First-principles data

When V₉As (P4/m) is calculated with DFT-PBEsol, the net moment is 0.00 μB per atom.
When Li₄ZnIrO₆ (C2) is calculated with DFT-HSE06, the net moment is 0.00 μB per atom.
When HfIr₃B₂ (P6/mmm) is calculated with DFT-r2SCAN, the net moment is 0.00 μB per atom.
When MgMnFeAs₂ (P4̄m2) is calculated with DFT-r2SCAN (remark: the magnetic order is undecided), the net moment is 0.20 μB per atom.